DFT results

With r2SCAN, we obtain for HfNiIrGa intermetallic (I-4m2, tetragonal) a volume-specific absorption cross-section σ_abs/V of a small sphere in H₂O (400–700 nm) of 12 μm²/μm³ and a volume-specific absorption cross-section σ_abs/V of a small sphere in H₂O (700–1350 nm) of 3.3 μm²/μm³.

With r2SCAN, we obtain for Ti2Rh3Ga intermetallic (P-3m1, trigonal) a volume-specific absorption cross-section σ_abs/V of a small sphere in H₂O (400–700 nm) of 8.9 μm²/μm³ and a volume-specific absorption cross-section σ_abs/V of a small sphere in H₂O (700–1350 nm) of 5.6 μm²/μm³.